Simulation summary

At the rev-vdW-DF2 level, the reaction AlH(CH3)2F* → AlH(CH3)F* + CH3* on Al/Ru-terminated RuAl(110) (remark: this method missed its lab check) shows a forward activation barrier from the adsorbed reactant of 0.22 eV.
At the r²SCAN ΔSCF on r²SCAN+rVV10 geometries level, a Co atom (bonded to 5 C and Co, and to Al of the surface) of intact adsorbed dicobalt hexacarbonyl tert-butylacetylene on pristine α-Al2O3(0001) (adsorbate coverage of 0.73 per nm²) (remark: not checked against measurements; a bond of the surface opens; less sure for a transition metal in a compound) shows an initial-state part of the Co 2p3/2 shift (relative to Co bonded to 5 C and Co in gaseous CCTBA) of 0.92 eV.
According to rev-vdW-DF2, the band of the Si-O stretch of OH bonded to Si (mixed with the bend of OH bonded to Si; motion of the slab's own bonds; the higher in wavenumber of 2 such; one mode per cell) at the reacting site after the step O-H* + SiCl4 → O-SiCl3* + HCl on a-SiO2 with 4.1 surface OH sites per nm² (cell area 1.5 nm²) (remark: not checked against measurements; one small patch, and a learned potential made the glass; the product may have lower forms; less sure, as it couples to atoms that were held) has a per-cell infrared absorption intensity for light polarized normal to the surface of 3.9 km/mol.
According to HSE06 on r²SCAN geometries, a Zn atom (bonded to 4 O; 1.98 Å from the defect) at an O vacancy holding one H (charge +1; as H on metal; the missing O was bonded to 1 Ga and 3 Zn; nearest metals Zn at 1.9 Å, Ga at 2.0 Å, Zn at 2.0 Å, Zn at 2.4 Å and Zn at 3.1 Å) in amorphous Ga-Zn oxide (Ga:Zn = 1:5) (remark: such values missed their lab check; a learned potential made the glass; the sign means little, as η is near 1) has a ⁶⁷Zn quadrupolar coupling constant C_Q of -20.4 MHz.
According to TASK on r²SCAN geometries, InAlP2 (P-4m2) with C on 3.12% of the P sites (6.8×10²⁰ cm⁻³) (ordered alloy, periodic array of neutral dopants, at the undoped r2SCAN lattice, no spin-orbit coupling) (remark: not checked against measurements) has a doping-induced energy shift of the bottom level of the split CB edge manifold of 0.020 eV, a spectral weight of the lowest CBM-derived level of 50 %, a shift of the second-lowest split CBM level upon doping of 0.065 eV and an unfolded spectral weight of the second-lowest component of the split conduction band minimum of 46 %.
At the PBEsol on rescaled r²SCAN geometries level, Ar(i) in Ir (Fm-3m, cubic) (lowest-energy site, Ar coordinated by 4 Ir, relative to Ar gas) (remark: not checked against measurements; the small cell strains the interstitial, raising its energy) shows a dissolution energy neglecting zero-point vibrations of 15.50 eV and a solution energy E_sol with r²SCAN ZPE of 15.58 eV.
According to r²SCAN ΔSCF, the O(i)–Al(Si) complex in 4H-CSi (4H polytype, charge +1, on the Si site with 4 C at 1.88 to 1.89 Å and the C site with 4 Si at 1.88 to 1.90 Å, atom: Al with 1 O at 1.91 Å and 3 C at 1.91 to 1.97 Å, part of the defect) (remark: such values missed their lab check, which had only other elements) has a ΔE_B(Al 2p) relative to Al_Si (q = -1) of 1.80 eV, an initial-state contribution to the Al 2p core-level shift relative to substitutional Al on the Si site in charge state -1 of 1.75 eV and a final-state contribution to the Al 2p core-level shift relative to Al on the Si site in charge state -1 of 0.05 eV.
According to r2SCAN, an O atom (bonded to 3 Ga at 1.82 to 1.93 Å) in amorphous indium gallium oxide with an atomic In:Ga ratio of 1:5 (undefected host, quenched structure no. 6) (remark: such values missed their lab check; a learned potential made the glass) has a ¹⁷O quadrupole coupling constant (C_Q) of 6.31 MHz and an electric field gradient asymmetry parameter of 0.20.
According to RPBE//rev-vdW-DF2, SiH2Cl_ad on the Si-terminated (112) facet of tetragonal WSi2 in the presence of 9.6 preadsorbed silicon atoms per nm² (surface cell area 1.24 nm²) (remark: the same calculation in rev-vdW-DF2 missed its lab check on clean surfaces; the surface itself rearranges) has a reaction energy to form it from the gases SiH4, HCl and H2 of -0.93 eV and an adsorption energy penalty vs. the clean surface (positive = weaker binding) of 0.27 eV.
At the ωB97M-V/SMD//B3LYP-D4 with no outer waters and a literature proton hydration energy level, the aqueous equilibrium [Hf(H3SiO4)2(OH)2(H2O)2] ⇌ [Hf(H3SiO4)2(OH)3(H2O)]⁻ + H⁺ (ligand, in any protonation state: silicate) (remark: this method missed its lab check; the method's mean absolute error on like measurements is 4.1 log units) shows a negative base-10 logarithm of the acid dissociation constant at 25 °C of 5.3 and a standard Gibbs free energy of reaction at 25 °C of 30.1 kJ mol⁻¹.
At the LAK on r²SCAN geometries level, an O atom (bonded to 2 In and 1 Ga; 2.98 Å from the defect) at an O vacancy (charge +2; the missing O was bonded to 1 In and 2 Ga; nearest metals Ga at 1.7 Å, Ga at 2.0 Å, In at 2.5 Å, Ga at 3.0 Å and Ga at 3.0 Å) in amorphous In-Ga oxide (In:Ga = 1:2) (remark: such values missed their lab check; a learned potential made the glass) shows a ¹⁷O quadrupole coupling constant (C_Q) of 4.68 MHz.
According to harmonic transition-state theory on rev-vdW-DF2, the reaction Rh(MeCp)(chd)* → Rh(MeCp)* + chd* on Rh(100) (chd: 1,3-cyclohexadiene) (remark: this method missed its lab check on barriers; the path may rise further; only an estimate, as no saddle converged) has a reactive sticking coefficient at 300 °C (log10) of 0.0.
According to r²SCAN+rVV10 on rev-vdW-DF2 geometries, an ordered monolayer of the carboxylic acid C13H26O2 (R-COOH → RCOO* + ½ H2, R = dodecyl) on bare Nb(110) surface (packing density 3.72 molecules/nm², 2 per supercell) (remark: not checked against measurements; a carboxylate has bent over, and binds through its carbon too) has an average reaction energy per adsorbate (uncoated surface and gas as reference, negative = favourable) of -4.51 eV.
At the r²SCAN+rVV10 level, a C atom (in a molecule with no bond to the surface; bonded to 3 H and O) of intact adsorbed MeOH on amorphous Si3N4 with 4.3 NH2 and 4.3 NH per nm² (coverage 0.86 per nm²) (remark: one small patch, and a learned potential made the glass; the surface is metastable, as it has a lower form) shows a shortest C-H bond distance of 1.09 angstrom, a d_max(C–H) of 1.10 angstrom, a bond length d(C-O) of 1.42 angstrom and a z − z(top heavy atom of the adsorbate-free surface) of 0.7 angstrom.
According to r²SCAN molecular dynamics, the recoil ejection of Hf from the surface of aminated monoclinic HfO2(001), with 3.8 bridging NH2 and 3.8 bridging OH per nm² (kick along the outward normal to the Hf atom, which has 5 Hf-O and 1 Hf-N bonds to the surface and lies 2.15 Å below the highest atom, 1.06 nm² cell at 0 K) (remark: not checked against measurements; may be off, as the trajectory didn't conserve energy well; it passes close to another atom; from the kinematics of one elastic head-on hit from behind, so not a sputtering threshold) has a lowest helium ion kinetic energy that can impart the threshold recoil of 139 eV, a lowest neon ion kinetic energy that can impart the threshold recoil of 32.8 eV, a lowest argon ion kinetic energy that can impart the threshold recoil of 20.0 eV, a lowest krypton ion kinetic energy that can impart the threshold recoil of 13.8 eV, a lowest xenon ion kinetic energy that can impart the threshold recoil of 12.3 eV and a threshold electron energy for knock-on ejection of 610 keV.
According to RPBE//r²SCAN+rVV10, the reaction Sc* + 3 F* + 3 CH3SH(g) → Sc vacancy + Sc(SCH3)3(g) + 3 HF(g) at a top Sc atom (originally bonded to 5 F) on ScF3(100) at its fivefold site (1.62 nm² cell) (remark: r2SCAN+rVV10 missed its lab check on which materials etch; includes a rearrangement of the surface; the vacancy's form may be peculiar to r2SCAN+rVV10) has an energy change of the overall reaction per etched atom of 7.69 eV.
According to PBEsol on HSE06 geometries, La on Zr's site next to Y on Zr's site in HfZrO4 (Pc) (polar orthorhombic phase, Hf and Zr in alternate (001) planes, charge -1, spin 1/2, about C1 symmetry, nucleus: Hf with 7 O at 2.03 to 2.29 Å, 4.04 Å from the atom with the most spin) (remark: this charge is never the stable one) has an atomic spin population (Voronoi partitioning) of 0.008 electrons.
According to ωB97M-V//r²SCAN+rVV10, the reaction AsH3(g) + Cl* → AsH2* + HCl(g) (exchange with a surface group; the molecule's H atom bonds to the surface group's Cl atom, and the rest of the molecule stays on the surface) at a surface In atom on otherwise clean A-face InP(111) in the 2×2 reconstruction (adjacent P-H group, surface supercell of 1.80 nm²) (remark: not checked against measurements; the barrier may be largely the molecule's release from another site; the saddle may be that of another motion) has an activation barrier from the adsorbed state of 1.17 eV, a transition state energy with respect to the isolated reactants of 0.60 eV, a reverse reaction barrier relative to the adsorbed product state of 0.09 eV and an overall kinetic barrier for reaction and desorption (largest cumulative climb between any state and a later one) of 1.56 eV.
At the ωB97X-D3(BJ) level, the pre-reaction complex of the gas-phase protolysis NbF5 + CH3C(O)OH → Nb(CH3C(O)O)F4 + HF (spin multiplicity 1) shows a Nb–F separation for the bond that undergoes scission in the reaction of 1.94 angstrom, a MBO of the Nb–F bond that breaks in the reaction of 0.71, a H–O separation for the bond that undergoes scission in the reaction of 0.99 angstrom, a MBO of the H–O bond that breaks in the reaction of 0.89, a Nb-O bond distance (bond that forms during the reaction) of 2.20 angstrom and a Mayer bond order of the new Nb–O bond made by the reaction of 0.36.
According to LAK on r²SCAN geometries, a Zn atom (neighbours O at 1.94, 2.02, 2.18 and 2.22 Å; nearest metal Zn at 2.78 Å; 3.61 Å from the defect) at an O vacancy holding one H (charge 0; as H on metal; the missing O was bonded to 1 Ga and 3 Zn; nearest metals Zn at 1.7 Å, Zn at 2.0 Å, Ga at 2.2 Å, Zn at 2.7 Å and Zn at 3.0 Å) in amorphous gallium zinc oxide with an atomic Ga:Zn ratio of 1:1 (remark: a learned potential made the glass; it may ionize in a larger cell; this form is never the stable one in HSE06) has a s contribution to the local spin moment in the PAW sphere of 0.067 electrons, a p component of the local spin magnetization in the PAW sphere of 0.042 electrons and a n_d↑ − n_d↓ in the atom's PAW sphere of 0.008 electrons.
According to rev-vdW-DF2, In in place of one Ru atom in the top plane of the Ru(10-11) surface (remark: this method missed its lab check on pure metals) has a substitution energy of In for Ru (In referenced to gas-phase InH3 minus 3/2 H2, Ru to solid Ru) of -3.58 eV and an energy of segregation from the corresponding site 4.4 Å deep to this site (negative if favorable) of -2.57 eV.
At the TASK on r²SCAN geometries level, cubic SrTiO3 (Pm-3m) with Ce on 3.7% of the Ti sites (6.2×10²⁰ cm⁻³) (periodic array of neutral dopants, at the undoped r2SCAN lattice, no spin-orbit coupling) (remark: the same calculation in HSE06 missed its lab check; forms that distort the whole host were lower) shows a computed ΔE_g on doping (host-like band edges) of 0.054 eV.
At the HSE06 level, Sr(Hf) in CdI2-type HfS2 (Δμ_i = 0 for all elements, relative to the elemental phases) (remark: a hybrid suits this metal reservoir poorly; not checked against measurements) shows a formation energy ΔE_f with the Fermi level at the center of the bandgap of 3.28 eV, a thermodynamically stable charge state at E_F = E_VBM + E_g/2 of -2 e, an E_f(q = +2, E_F = E_VBM) of 2.27 eV, an E_f(q = 0, E_F = E_VBM) of 3.47 eV and an E_f(q = -2, E_F = E_VBM) of 5.14 eV.
At the ωB97X-D3(BJ) level, the transition state of the gas-phase protolysis TiBr4 + CH3CH2OH → Ti(CH3CH2O)Br3 + HBr (singlet path) shows an imaginary frequency magnitude of 826 cm^-1 and a total Hirshfeld charge of the reactant 1 fragment of -0.10 e.